First-principles data

Task: estimate the DFT (r2SCAN) result for an O atom (bonded to 1 In, 1 Ga and 2 Zn; 2.89 Å from the defect) at interstitial H (charge -1; as a hydroxyl; nearest metals Zn at 2.3 Å, Zn at 2.3 Å, Zn at 2.6 Å, Zn at 2.7 Å and In at 2.8 Å) in amorphous In-Ga-Zn oxide (In:Ga:Zn = 1:3:6) (remark: not checked against measurements; a learned potential made the glass; metals trap two of the electrons, and in HSE06 such forms are almost never as stable as charge +1; without the cell's charged background, about 0.2 eV higher per unit of positive charge; with the core hole its sign may differ).
Answer: initial-state O 1s core-level shift (CLS) from the mean O binding energy in the defect-free film -0.18 eV and O 1s binding energy shift without final-state effects, relative to the same atom in the absence of the defect -0.16 eV

Q: What does hybrid DFT (HSE06) give for a K atom occupying a Ga lattice site (K_Ga) in hexagonal gallium nitride (charge 0, spin 1, about Cs symmetry, nucleus: N with 4 Ga at 1.92 to 1.96 Å, 2.84 Å from the atom with the most spin, mean of 2 alike)?
A: The ¹⁴N HFC principal value Aii (lowest in magnitude) is 0.96 MHz, the ¹⁴N principal hyperfine coupling constant (middle by magnitude) is 0.96 MHz, the ¹⁴N HFC tensor principal value of greatest magnitude is 4.61 MHz and the core-polarization contribution to the ¹⁴N isotropic hyperfine coupling constant is -1.14 MHz.

Task: estimate the r2SCAN ΔSCF result for the N-Zr pair (N_O–Zr_Ga) in monoclinic gallium oxide (charge 0, on the O site with 4 Ga at 1.87 to 2.07 Å and the Ga site with 6 O at 1.94 to 2.07 Å, atom: Zr with 5 O at 2.02 to 2.23 Å and 1 N at 2.11 Å, part of the defect) (remark: such values missed their lab check, which had only other elements).
Answer: Zr 3d BE shift referenced to the zirconium-on-gallium defect with charge +1 -0.90 eV, initial-state Zr 3d binding-energy shift with respect to the Zr_Ga defect with charge +1 -0.80 eV and core-hole screening contribution to the Zr 3d binding-energy shift with respect to substitutional Zr_Ga with charge +1 -0.10 eV

Task: estimate the B3LYP-D4/C-PCM result for the third transition state in the aqueous oxidation of the Ge-Ge bond of GeH(GeH3)(OH)-GeH3 (a cluster model of germanium) by H2SO5 (3 further explicit waters, etchant at 1 mol/L, its parts already together, multistep oxidation; at this point: 2 Ge-O bonds form, Ge-Ge breaks and O-O breaks).
Answer: Ge–Ge distance to the leaving group 2.557 Å, imaginary frequency (absolute value) 494 cm-1, length of the partially formed Ge-O bond 2.968 Å and angle between the incoming and leaving groups at the reaction center 140 degrees

Task: estimate the DFT (r2SCAN) result for a Ga atom (with a share of the trapped electrons; neighbours O at 1.79, 1.97 and 1.99 Å; nearest metal Ga at 2.44 Å; 1.23 Å from the defect) at an O vacancy (charge 0; the missing O was bonded to 2 Ga and 1 Zn; nearest metals Ga at 1.2 Å, Ga at 1.5 Å, Zn at 2.7 Å, Ga at 3.5 Å and Zn at 3.6 Å) in amorphous gallium-zinc oxide (2:1 Ga:Zn) (remark: not checked against measurements; a learned potential made the glass; includes a lasting rearrangement of the glass; with the core hole its sign may differ).
Answer: initial-state Ga 1s core-level shift (CLS) from the mean Ga binding energy in the defect-free film 0.07 eV and Ga 1s binding energy shift without final-state effects, relative to the same atom in the absence of the defect 0.14 eV

Q: What does LC-ωPBE-D3(BJ)/SMD//B3LYP-D4 give for H3PO4-aided B-N bond scission by H2O in B(NH2)2-NHB(NH2)2 (cluster representing boron nitride), aqueous phase (3 additional explicit waters, etchant concentration 1 mol/L, associative mechanism, alternative to the lowest-energy path located) (remark: this method missed its lab check)?
A: The Δ‡G at 25 °C (greatest increase from the reactants or any preceding local minimum) is 66.0 kJ mol⁻¹.

Q: What does RPBE on r2SCAN geometries give for an Y atom occupying a Ti lattice site (Y_Ti) in titanium trialuminide [I4/mmm, no. 139] (element-rich limits at μi = μi(pure element) or where a vacancy formation energy reaches zero, other compounds neglected) (remark: not checked against measurements)?
A: The defect formation energy of dissolved Y, Ti-rich chemical potentials, bulk Y reference is 1.01 eV and the defect formation energy of dissolved Y, Al-rich chemical potentials, bulk Y reference is -0.55 eV.

Q: What does DFT (r2SCAN) give for an O atom (bonded to 2 In and 1 Ga; 2.79 Å from the defect) at interstitial H (charge -1; as H on metal; nearest metals In at 1.9 Å, In at 2.2 Å, Ga at 2.8 Å, Zn at 2.9 Å and In at 2.9 Å) in a-In–Ga–Zn–O with cation ratio In:Ga:Zn = 3:1:1 (remark: such values missed their lab check; a learned potential made the glass; usually not the lowest form at this charge)?
A: The ¹⁷O quadrupolar coupling constant C_Q is 5.75 MHz and the ηQ is 0.40.

Task: estimate the RPBE result for ruthenium [Fm-3m, no. 225] (stretched along [100] with all other stress components relaxed to a constant 8 GPa hydrostatic pressure, stress and strain in excess of their hydrostatic values) (remark: not checked against measurements; in r2SCAN an instability sets in before the peak).
Answer: ideal strength in tension (first peak of the true stress vs. strain curve) 49.2 GPa and ε_eng at peak tensile stress 22.5 %

Task: estimate the LAK on r2SCAN geometries result for an In atom (bonded to 6 O at 2.14 to 2.32 Å) in amorphous In-Ga-Zn oxide (In:Ga:Zn = 5:1:6) (defect-free, quenched sample 5) (remark: such values missed their lab check, which had only other elements; a learned potential made the glass).
Answer: ¹¹⁵In quadrupole coupling C_Q (eQV_zz/h) 159 MHz

Task: estimate the r2SCAN+rVV10 result for the etch reaction Ni(s) + 2 HCl(g) + 2 pyridine(g) → NiCl2(py)2(g) + H2(g) (py = pyridine) of bulk Ni crystal [Fm-3m] (remark: a structure isn't fully relaxed; another spin state is close in energy).
Answer: overall reaction energy per removed atom -1.64 eV

Q: What does HSE06-D3//r2SCAN+rVV10 give for SiH3(NiPr2) adsorbed on bare rutile-phase SnO2(110) (molecular adsorption, coverage 0.78 nm⁻²) (remark: not checked against measurements; depends on the slab's thickness; at best metastable, as a reacted form is lower in r2SCAN+rVV10)?
A: The binding energy to the surface (negative if bound) is -1.57 eV.

Task: estimate the hybrid DFT (HSE06) result for Sn on Hf's site next to Sr on Hf's site in monoclinic HfO2 [P21/c] (charge -1, spin 1/2, about C1 symmetry) (remark: this charge is never the stable one).
Answer: N↑ − N↓ summed over all Hf atoms -0.02 electrons, N↑ − N↓ summed over all O atoms 1.01 electrons, N↑ − N↓ summed over all Sn atoms -0.01 electrons and N↑ − N↓ summed over all Sr atoms 0.01 electrons

Q: What does DFT (r2SCAN) give for interstitial F at the coincidence interface of RuAl(110) with Ti(0001) (one solute atom per 1.26 nm², matched at 10:18 surface cells, rotated by 5.3°, Ti strained by -2.2% and -4.2%) (remark: this method missed its lab check; an idealized interface, with no sites tried inside the Ti; a lower, rearranged form isn't counted; the conductor would break within itself first)?
A: The free-surface minus interface segregation energy per solute atom (Rice-Wang, negative = embrittling), with the solute on the RuAl fracture surface is -0.43 eV and the ΔW_sep/A, solute on the RuAl fracture surface is -0.05 J m⁻².

Task: estimate the binary-encounter-Bethe (BEB) theory on G0W0 levels//ωB97X-D3(BJ) result for gaseous Ta(O)H2 (name: dihydridooxotantalum) (remark: not checked against measurements).
Answer: maximum total electron ionization cross section σ_max 7.66 Å² and electron energy at which the ionization cross section peaks 72 eV

Task: estimate the PBEsol ΔSCF on r2SCAN+rVV10 geometries result for a C atom (in C10H10Co2O4; bonded to O and Co, and to Rh of the surface) of reacted dicobalt hexacarbonyl tert-butylacetylene (split into C10H10Co2O4 (on Rh) and 2 × CO (on Rh)) on clean (111) surface of rhodium (surface coverage 1.01 nm⁻²) (remark: not checked against measurements; other products may be lower).
Answer: core-level C 1s binding-energy shift (relative to C bonded to O and Co in gaseous CCTBA, a mean over 6 such atoms, after adding the adsorbate-free surface's work function) -2.42 eV

Task: estimate the r2SCAN ΔSCF result for an added Si atom (bonded to 1 O at 1.68 Å and 3 N at 1.78 to 1.88 Å; 0.5 Å outside the electrode's outer plane) at Si on Ti's site (0.5 Å outside the electrode's outer plane) in a stack of metal-insulator-metal stack of monoclinic (010) HfO2 with (001) TiN electrodes (remark: atoms' shifts narrowly missed their lab check; one small model of the interface; the stack has a lower, rebuilt form; the oxide's binding energies are probably too high).
Answer: Si 2p BE (vs. EF, calibrated to one measured line) 101.92 eV

Q: What does r2SCAN+rVV10//rev-vdW-DF2 give for the elementary step Mo(C6H6)2* → Mo(C6H6)* + C6H6* on the Si-terminated tetragonal MoSi2(112) slab bearing 3.6 N(CH3)2 species per nm² (1.65 nm² of surface per periodic cell) (remark: the same calculation in rev-vdW-DF2 missed its lab check on clean surfaces' barriers; the barrier may be too high, as the path starts above the reactants' lowest state; the clean surface's value is doubtful; only an estimate, as no saddle converged; it binds differently on the clean surface)?
A: The ΔEa,app (covered − clean), with gas-phase reference states is 0.23 eV.

Q: What does transition-state theory with Eckart tunneling on PBE0-D3(BJ)//ωB97X-D3(BJ) give for the gas-phase abstraction Rh(EtCp)(chd) + CH3 → Rh(cyclo[C(CH2CH2)CHCHCHCH])(chd) + CH4 (chd: 1,3-cyclohexadiene) (remark: not checked against measurements)?
A: The log10 rate constant (cm3 molecule-1 s-1, 100 °C, high-P limit) is -18.5, the log10 rate constant (cm3 molecule-1 s-1, 200 °C, high-P limit) is -17.6, the log10 rate constant (cm3 molecule-1 s-1, 300 °C, high-P limit) is -16.9 and the log10 rate constant (cm3 molecule-1 s-1, 400 °C, high-P limit) is -16.4.

Task: estimate the r2SCAN+rVV10 result for Pca2₁ HfO2:N (3.12% anion-site substitution, 1.56% of O sites vacant for charge compensation) ((001) film strained 0% biaxially, Hf32O61N2 model cell, polarization reversed uniformly by way of the tetragonal structure) (remark: not checked against measurements).
Answer: barrier height for polarization switching 74.6 meV per formula unit, energy difference between the reversed and initial states at fixed dopant positions 14.9 meV per formula unit and spontaneous polarization Ps (half the switched charge along c) 50.0 μC/cm²

Q: What does HSE06 ΔSCF on r2SCAN+rVV10 geometries give for a surface Mg atom (bonded to 3 O, and to Cl of the adsorbate; 0.4 Å above the adsorbate-free surface's top heavy atom) beside the adsorbed product of the step TiCl4 → TiCl3* + Cl* on bare MgO(100) (coverage 0.71 per nm²) (remark: its lab check passed, but had no case like this; its calibration, in a metal, may not carry over; the product may have lower forms)?
A: The EB(Mg 2p3/2) (adsorbate-free surface E_vac = 0, calibrated to one experimental line) is 53.72 eV.

Q: What does r2SCAN+rVV10//rev-vdW-DF2 give for Si2H6* → 2 SiH3* over Si-terminated tetragonal WSi2(112) bearing 8.0 Cl atoms/nm² (1.24 nm² of surface per periodic cell) (remark: the same calculation in rev-vdW-DF2 missed its lab check on clean surfaces' barriers; the layer has a lower arrangement that the search missed; the surface itself rearranges; may include a further rebuilding of the surface; no saddle, and the path may rise further)?
A: The barrier along the proposed path, relative to the gas-phase reactant is 2.61 eV.

Task: estimate the B2GP-PLYP-D3(BJ)//ωB97X-D3(BJ) result for the gas-phase dissociative electron attachment e⁻ + Cu(MeCp)2 → Cu(MeCp) + MeCp⁻ (remark: not checked against measurements).
Answer: 0 K thermochemical threshold energy 0.05 eV

Task: estimate the DFT (r2SCAN) result for the Ge-Ge pair (Ge_La–Ge_La) in A-type lanthanum oxide (lowest-energy configuration for each charge state) (remark: not checked against measurements).
Answer: lowest principal elastic dipole moment at charge 0 (positive sign: defect expands the lattice) -17.1 eV, intermediate eigenvalue of the elastic dipole tensor in charge state 0 (positive for lattice expansion) -12.3 eV and elastic dipole tensor, max. principal value (q = 0, > 0 for expansion) 2.2 eV

Q: What does HSE06-D3(BJ)//r2SCAN+rVV10 give for the reaction O-H* + O-Zr(C5H5)(NMe2)2* → (O)2Zr(C5H5)(NMe2)* + HNMe2 (later ligand exchange; following O-H* + ZrCp(NMe2)3 → O-Zr(C5H5)(NMe2)2* + HNMe2; the grafted Zr is bonded to one O of the surface) on Si(100)-(2×1), with one OH and one H on each dimer, and every OH on the same side of the row (1.18 nm² cell) (remark: r2SCAN+rVV10 missed its lab check on barriers; may be largely strain)?
A: The energy barrier is 0.33 eV, the Ea,rev (from adsorbed products) is 0.85 eV and the overall Ea (max. rise from any state to a later state, incl. desorption) is 0.53 eV.

Q: What does r2SCAN ΔSCF on r2SCAN+rVV10 geometries give for a surface O atom (bonded to Zn, and to Hf of the adsorbate; accepting an H bond from O; 0.6 Å above the adsorbate-free surface's top heavy atom) beside intact adsorbed HfCl4 on hydroxylated (0001) slab of wurtzite ZnO (bridging OH: 5.6 nm⁻²) (surface coverage 0.92 nm⁻²) (remark: its lab check passed, but had no case like this; the slab has an unscreened polarization field; a bond of the surface opens)?
A: The final-state component of the O 1s CLS (referenced to the substrate line) is 0.26 eV.

Q: What does rev-vdW-DF2 give for removal of the CH3C(O)CHC(CH2)O ligand from adsorbed Ir(CH3C(O)CHC(CH2)O) on Ir(100) to form Ir* + CH3C(O)CHC(CH2)O* (remark: this method missed its lab check; the barrier may be too low, as DFT didn't follow the whole path)?
A: The energy barrier for the surface reaction from the adsorbed initial state is 0.71 eV.

Q: What does LAK on r2SCAN geometries give for an H atom (of a hydroxyl; nearest O at 0.986 and 2.04 Å; its O has In at 2.14 Å (which has 5 O), In at 2.37 Å (6 O), In at 2.43 Å (5 O)) at interstitial H (charge +1; as a hydroxyl; nearest metals In at 2.5 Å, In at 2.6 Å, In at 2.8 Å, In at 2.9 Å and Ga at 3.1 Å) in amorphous In-Ga-Zn oxide (In:Ga:Zn = 2:3:1) (remark: such values missed their lab check, which had only other elements; a learned potential made the glass)?
A: The ²H quadrupolar coupling constant (C_Q) is 0.234 MHz and the ηQ is 0.04.

Q: What does r2SCAN ΔSCF on r2SCAN+rVV10 geometries give for a Ti atom (bonded to 4 Br, and to Co and 3 Si of the surface) of intact adsorbed TiBr4 on adsorbate-free (111) surface of CoSi2 with Si/Co/Si as its top three atomic layers (surface coverage 0.91 nm⁻²) (remark: not checked against measurements; partly dissociated, with a bond stretched by over 18%; at best metastable, as a reacted form is lower; less sure for a transition metal in a compound)?
A: The work-function-corrected Ti 2p3/2 binding energy shift vs. Ti with 4 bonded Br neighbours in TiBr4 vapour (Φ of the adsorbate-free surface added) is -3.77 eV, the titanium 2p3/2 chemical shift (initial-state part, relative to titanium bonded to 4 Br in TiBr4 vapour, after adding the work function of the surface without adsorbates) is -0.39 eV and the final-state (FS) term of the Ti 2p3/2 CLS (ref. Ti bound to 4 Br in TiBr4 gas, adsorbate-free surface WF added) is -3.38 eV.

Task: estimate the DFT (LDA) result for a (001) superlattice of perovskite BaTiO3 and BaSnO3 (3 and 1 cation planes in turn, stress-free, space group Amm2, pseudocubic axes a ≤ b, single domain at 0 K and fixed strain) (remark: the same calculation in r2SCAN+rVV10 missed its lab check; the cell is polar, so this may be a frozen ferroelectric's response; its symmetry isn't settled).
Answer: dielectric constant perpendicular to the layers from a finite difference between ±1 MV/cm 50.8, dielectric polarisation induced along the layer normal by a 1 MV cm⁻¹ field 4.41 μC/cm² and capacitive energy density with an electric field of 1 MV/cm across the layers 2.18 J/cm³

Q: What does transition-state theory on r2SCAN+rVV10 give for one H2 molecule in amorphous Si4O5N2 (at one cell's bottleneck, in a ring of 7 Si, 4 N and 3 O atoms, centred 2.22 Å from the nearest atom of the undisturbed glass, closest contact H to O 2.25 Å) (remark: not checked against measurements; a learned potential made the glass; uncertain by an order of magnitude or more; a real film may be far more permeable)?
A: The common logarithm of that cell's permeation coefficient in mol/(m s Pa) for a dilute gas at 25 °C is -18.8, the common logarithm of that cell's permeation coefficient in mol/(m s Pa) for a dilute gas at 200 °C is -16.7, the common logarithm of that cell's permeation coefficient in mol/(m s Pa) for a dilute gas at 400 °C is -15.6 and the common logarithm of that cell's permeation coefficient in mol/(m s Pa) for a dilute gas at 900 °C is -14.4.

Task: estimate the DFT (PBEsol) result for sigma-5 (310)[001] symmetric tilt grain boundary in fcc Cu with As impurity (one segregated atom for every 0.81 nm² of boundary) (remark: the same calculation in r2SCAN missed its lab check).
Answer: ΔE_seg for the most stable segregation site, bulk Cu substitutional reference (negative = attractive) -0.60 eV